First-principles data

Formula	Symmetry	Case	Functional	Remark	Result
vacancy-compensated In-doped Pca2₁ ZrO2, In on 6.25% of cation sites and vacancies on 1.56% of O sites	-	-2% biaxially strained (001) film, disorder represented by a single Zr30In2O63 SQS, concerted polarization flip along the tetragonal pathway	r2SCAN+rVV10	-	volume per cation site (at the transition state) 33.13 Å³; theoretical band gap (at the transition state) 3.9 eV
pristine β-Si3N4(10-10)	-	surface Si atom (bonded to 3 N, and to S of the adsorbate; 0.2 Å above the adsorbate-free surface's top heavy atom) beside intact adsorbed H2S, θ = 0.76 nm⁻²	r2SCAN+rVV10	-	shortest bond length Si-N 1.65 Å; longest bond length Si-N 1.68 Å; bond length Si-S (to the adsorbate) 2.37 Å
C_Si near the SiO2/4H-SiC heterointerface, model 3 with both polar faces	-	d = 0.8 Å into 4H-SiC at interface 1 (Si face (0001) facing SiO2), bonds to 3 C + 1 O	HSE06	one site in one model	net spin moment (charge state -1) 1 μB; length of the C atom's shortest bond, to C (charge state -1) 1.574 Å; intrinsic atomic orbital (IAO) charge of the C atom (charge state -1) -0.77 e; largest Hirshfeld spin of one atom, on C (charge state -1) 0.49 μB
monolayer MoS2 capped with amorphous HfO2	-	Mo atom (bonded to 5 S at 2.36 to 2.39 Å; 2.4 Å from the defect's centre; 3.0 Å into the monolayer MoS2 from the other interface) at an S vacancy (charge 0; 1.5 Å into the monolayer MoS2 from the interface) in a stack	PBEsol ΔSCF on HSE06+D3(BJ) geometries	atoms' shifts narrowly missed their lab check; one small model of the interface	core-level Mo 3d binding-energy shift (relative to the same atom without the defect) -0.15 eV; initial-state part of the Mo 3d shift (relative to the same atom without the defect) -0.06 eV; final-state (screening) part of the Mo 3d shift (relative to the same atom without the defect) -0.09 eV
C on O's site near the interface of amorphous SiO2 on amorphous InGaZnO4	-	6.4 Å into the amorphous InGaZnO4 from interface 2	TASK	one site in one model; one charge is only metastable; the glass itself may hold the carrier; includes a wider rearrangement of the stack; an unsure charge correction; its depth differs with its charge; the same calculation in HSE06 missed its lab check	transition level above valence band of amorphous InGaZnO4 (+6/+5) 3.02 eV
oxygen interstitial near the heterointerface of an amorphous HfO2 film on amorphous InGa3Zn2O8	-	6.3 Å into the amorphous InGa3Zn2O8 from interface 1, bonded to 1 Ga + 1 O at charge +1, bonded to 1 Ga + 1 In + 2 Zn at charge -2, Fermi level at the VBM of amorphous InGa3Zn2O8, against O2 molecules	HSE06	one site in one model; not converged with the cell's size; not checked against measurements	formation energy (charge -2) 4.98 eV
gas-phase oxidative addition NbCp(CO)3 + CH4 → NbH(CH3)Cp(CO)3	-	-	ωB97M-V//ωB97X-D3(BJ)	this method missed its lab check on activation energies; part of the path wasn't followed, so the barrier may be higher	activation enthalpy at 298 K (from separated reactants, singlet path) 65.5 kJ/mol
α-Al2O3	R-3c	interstitial Ta, charge +2, spin 1/2, about Ci symmetry, nucleus: O with 4 Al at 1.90 to 2.22 Å and 1 Ta at 2.08 Å, 2.08 Å from the atom with the most spin, mean of 2 alike	PBEsol on HSE06 geometries	this charge is never the stable one	isotropic ¹⁷O hyperfine coupling a 0.78 MHz; axial ¹⁷O hyperfine coupling b (A∥ = a + 2b) -5.05 MHz; quadrupole coupling eQVzz/h of ¹⁷O -1.67 MHz; net spin on the atom (in its Voronoi cell) 0.042 electrons
magnesium cluster containing 3 atoms on alpha-cristobalite SiO2(101), single silanol density 4.9 per nm²	-	lowest total energy among the structures sampled, no cluster-surface reaction	rev-vdW-DF2	the same calculation in r2SCAN+rVV10 missed its lab check; may include a change of the surface itself	binding energy per atom against isolated adatoms (positive if bound) 0.14 eV; energy to detach one atom as an isolated adatom 0.32 eV; energy per atom relative to the bulk metal 1.07 eV; binding energy per atom against free atoms (positive if bound) 0.31 eV
Al/Co-terminated CoAl(110) with one Co atom 2.1 Å below the surface replaced by Pd	-	-	RPBE on rescaled rev-vdW-DF2 geometries	the same calculation in rev-vdW-DF2 missed its lab check on pure metals	substitution energy (Pd taken from solid Pd, Co returned to ferromagnetic solid Co) -0.43 eV; segregation energy (from the like site 4.1 Å deep, negative if this site is favored) -0.26 eV
cubic Y2O3	Ia-3	Ge on Y's site next to interstitial H, charge -1, spin 1/2, on the Y site with 6 O at a mean 2.28 Å, about C1 symmetry, nucleus: Ge with 2 O at 1.92 to 1.93 Å, part of the defect and with the most spin	DD-PBE0 on HSE06 geometries	this charge is never the stable one	quadrupole coupling eQVzz/h of ⁷³Ge 56.9 MHz; net spin on the atom (in its Voronoi cell) 0.452 electrons
Ga_As centre near the interface of HfO2-capped GaAs(110)	-	7.3 Å into the GaAs from interface 1, the upper (110) face of GaAs against HfO2, site bonded to 4 Ga	HSE06	one site in one model	net spin moment (charge state -2) 0.00 μB; length of the Ga atom's shortest bond, to Ga (charge state -2) 2.370 Å; intrinsic atomic orbital (IAO) charge of the Ga atom (charge state -2) -0.39 e
amorphous mixed oxide of indium, gallium and zinc in the atomic proportions 2:1:2	-	In atom (bonded to 7 O; 3.26 Å from the defect) at interstitial H (charge -1; as a hydroxyl; nearest metals Zn at 2.4 Å, Zn at 2.5 Å, In at 2.7 Å, In at 2.9 Å and In at 3.0 Å)	HSE06 on r2SCAN geometries	such values missed their lab check, which had only other elements; a learned potential made the glass; it may ionize in a larger cell; metals trap two of the electrons, and in HSE06 such forms are almost never as stable as charge +1; includes a lasting rearrangement of the glass	quadrupole coupling C_Q of ¹¹⁵In -137 MHz
amorphous In-Zn mixed oxide with a molar In-to-Zn ratio of 5:1	-	In atom (bonded to 5 O; 2.69 Å from the defect) at interstitial H (charge -1; as a hydroxyl; nearest metals Zn at 2.3 Å, Zn at 2.6 Å, In at 2.7 Å, In at 2.7 Å and In at 3.0 Å)	r2SCAN	not checked against measurements; a learned potential made the glass; it may ionize in a larger cell; metals trap two of the electrons, and in HSE06 such forms are almost never as stable as charge +1; includes a lasting rearrangement of the glass; without the cell's charged background, about 0.2 eV higher per unit of positive charge; with the core hole its sign may differ	initial-state In 1s binding-energy shift (relative to its element's mean in the defect-free film) 0.47 eV; initial-state In 1s binding-energy shift (relative to the same atom without the defect) -0.27 eV
the aqueous cleavage of the Si-H bond of SiH(NH2)2-H (a cluster model of hydrogen-rich nitride or polysilazane) by HF	-	3 further explicit waters, etchant at 1 mol/L, associative path	DLPNO-CCSD(T)/CBS//B3LYP-D4 plus ωB97M-V/SMD solvation	this method missed its lab check	Gibbs energy of the reactant complex relative to the separated reactants (25 °C) 12.6 kJ/mol; Gibbs energy of the first transition state relative to the separated reactants (Si-F forms, 25 °C) 24.8 kJ/mol; Gibbs energy of the first intermediate relative to the separated reactants (adduct, 25 °C) -49.8 kJ/mol; Gibbs energy of the second transition state relative to the separated reactants (Si-O forms and 2 H transfers, 25 °C) 26.8 kJ/mol; Gibbs energy of the second intermediate relative to the separated reactants (adduct, 25 °C) -67.4 kJ/mol; Gibbs energy of the third transition state relative to the separated reactants (Si-H breaks and H transfer, 25 °C) 22.5 kJ/mol
monoclinic ZrO2	P21/c	Ca on Zr's site, charge -1, spin 1/2, about C1 symmetry, nucleus: Zr with 7 O at 2.05 to 2.26 Å, 4.77 Å from the atom with the most spin	r2SCAN on HSE06 geometries	this charge is never the stable one; the isotropic part lacks core polarization; in a test radical the isotropic part was over 25% off the all-electron value	axial ⁹¹Zr hyperfine coupling b (A∥ = a + 2b) -1.08 MHz
3C-SiC	-	iron at the silicon position, 3C polytype, charge -1, spin 5/2, about Td symmetry, nucleus: Si with 4 C at 1.88 to 1.89 Å, 4.35 Å from the atom with the most spin, mean of 6 alike	HSE06	the isotropic part lacks core polarization	isotropic ²⁹Si hyperfine coupling a -0.17 MHz; axial ²⁹Si hyperfine coupling b (A∥ = a + 2b) -0.18 MHz
a-HfO2/a-In2O3 stack	-	Hf atom (bonded to 6 O at 1.96 to 2.33 Å; 2.3 Å from the defect's centre; 0.6 Å into the amorphous HfO2 from the interface) at an O vacancy (charge 0; 1.3 Å into the amorphous In2O3 from the interface) in a stack	HSE06 ΔSCF	atoms' shifts narrowly missed their lab check; one small model of the interface; the frozen core made Hf's shifts 21% too large in test molecules	core-level Hf 4f binding-energy shift (relative to the same atom without the defect) -0.15 eV
RuO2	P42/mnm	V_Ru–S complex, S coordinated by 3 O, vacancy formation energy included, S from H2S releasing H2, removed Ru referenced to elemental Ru	r2SCAN	not checked against measurements; run without spin, though r2SCAN would give the crystal moments	solution energy (without zero-point energy) 2.91 eV; solution energy (with zero-point energy) 2.86 eV
the gas-phase dissociation MgCp(OtBu) → MgCp + OtBu	-	-	B2GP-PLYP-D3(BJ)//ωB97X-D3(BJ)	not checked against measurements	bond dissociation energy at 0 K 4.22 eV
amorphous In-Ga mixed oxide with a molar In-to-Ga ratio of 1:5	-	O atom (bonded to 1 In and 2 Ga; 2.37 Å from the defect) at interstitial H (charge +1; as a hydroxyl; nearest metals Ga at 2.5 Å, In at 2.6 Å, Ga at 2.6 Å, Ga at 2.7 Å and In at 2.8 Å)	r2SCAN	not checked against measurements; a learned potential made the glass; without the cell's charged background, about 0.2 eV higher per unit of positive charge; with the core hole its sign may differ	initial-state O 1s binding-energy shift (relative to its element's mean in the defect-free film) 0.42 eV; initial-state O 1s binding-energy shift (relative to the same atom without the defect) 0.17 eV
the reaction Mo(acac)3* → Mo(acac)2* + acac* on Mo(110) precovered with 3.4 C2H5 per nm²	-	1.75 nm² cell, acac: acetylacetonate	rev-vdW-DF2	this method missed its lab check on clean surfaces' barriers; it binds differently on the clean surface	energy of the transition state less that on the clean surface, both relative to the gas 2.19 eV
Cl on O's site in amorphous In-Zn oxide (In:Zn = 1:1)	-	mean over sites	DD-PBE0	a learned potential made the glass; not checked against measurements; a lower hop is often missed; one hop doesn't show how mobile it is	lowest single-hop barrier (charge +1, Cl moves to another place) 2.10 eV
[RuO3(C2H5NO2)(H2O)](aq)	-	trigonal bipyramidal, triplet, ligand bound by 1 amine N, protonated at carboxyl O; ligand, in any protonation state: glycinate	ωB97M-V/SMD//B3LYP-D4 with no outer waters	-	HOMO energy -9.540 eV; LUMO energy (may be a diffuse state) -0.958 eV; continuum solvation energy -138.8 kJ/mol; dipole moment 4.79 D
Co(CO)3(NO)* → Co(CO)2(NO)* + CO* on Co-precovered, Si-terminated CoSi2(111) (5.4 Co/nm²)	-	simulation cell of 1.12 nm² in the surface plane	RPBE//rev-vdW-DF2	an adsorbed state may be short-lived; it may split as it lands; no saddle was found on the path	energy of the proposed path's top above the adsorbed reactant 0.00 eV
the aqueous cleavage of the Si-Cl bond of Si(SiH3)3-Cl (a cluster model of silicon after a halogen's etch) by HF2⁻	-	no further explicit waters, etchant at 1 mol/L, associative path	ωB97M-V/SMD//B3LYP-D4	this method missed its lab check; rough, as its top isn't a saddle; with so few waters the barrier may be far off	Gibbs energy barrier at 25 °C (largest rise from the reactants or any minimum reached first) 24.2 kJ/mol; log10 of the Eyring rate per bond in s⁻¹ (25 °C, 1 mol/L of etchant) 8.6
Cl on O's site in amorphous In-Ga-Zn oxide (In:Ga:Zn = 5:1:6)	-	mean over sites	DD-PBE0 + transition-state theory with r2SCAN prefactors	a learned potential made the glass; not checked against measurements; a lower hop is often missed; one hop doesn't show how mobile it is	log10 of the lowest-barrier hop's rate per second (charge +1, Cl moves to another place, at 100 °C) -6.9; log10 of the lowest-barrier hop's rate per second (charge +1, Cl moves to another place, at 250 °C) -1.2; log10 of the lowest-barrier hop's rate per second (charge +1, Cl moves to another place, at 400 °C) 2.0
gas-phase dissociative electron attachment e⁻ + IrCp(CO)(NCMe) → IrCp(CO)⁻ + MeCN	-	NCMe: acetonitrile	B2GP-PLYP-D3(BJ)//ωB97X-D3(BJ)	not checked against measurements	thermochemical threshold energy at 0 K 0.21 eV
surface formed by adsorbing 0.9 N per nm² on clean NiSi(010) (Miller indices in the Pnma cell whose shortest axis is b)	-	lateral cell area of 1.13 nm²	rev-vdW-DF2//r2SCAN+rVV10	a rebuilt layer, which a real surface needn't reach; the starting surface has a lower form	work function 4.99 eV; change in work function from the unmodified surface 0.12 eV
AlN(0001) with 3/4 ML of F (1 ML = one per top-layer Al atom)	-	C atom (bonded to 3 H and C) of intact adsorbed acetic acid, θ = 1.00 nm⁻²	r2SCAN ΔSCF on r2SCAN+rVV10 geometries	not checked against measurements; the slab has an unscreened polarization field; a bond of the surface opens	core-level C 1s binding-energy shift (relative to C bonded to 3 H and C in gaseous AcOH) 0.56 eV; initial-state part of the C 1s shift (relative to C bonded to 3 H and C in gaseous AcOH) 1.60 eV; final-state (screening) part of the C 1s shift (relative to C bonded to 3 H and C in gaseous AcOH) -1.04 eV
(2×2)-O_hcp/Ru(0001) at θ_O = 0.25	-	N atom (bonded to 2 C and Si, and to Ru of the surface; one of 2 alike) of intact adsorbed SiH2(NMe2)2, θ = 0.99 nm⁻²	PBEsol ΔSCF on r2SCAN+rVV10 geometries	its lab check passed, but had no case like this; at best metastable, as a reacted form is lower; a bond of the surface opens	core-level N 1s binding energy (from the Fermi level, calibrated to one measured line) 398.26 eV
gas-phase exchange SiH(N(CH3)2)3 + BH3 = SiH2(N(CH3)2)2 + BH2N(CH3)2	-	-	ωB97X-D3(BJ)	-	Si-H distance (new bond in the first product) 1.49 Å; Si-H Mayer bond order (new bond in the first product) 0.94; Hirshfeld charge on the Si in the first product 0.38 e; B-N distance (new bond in the second product) 1.39 Å; B-N Mayer bond order (new bond in the second product) 1.45; Hirshfeld charge on the B in the second product 0.10 e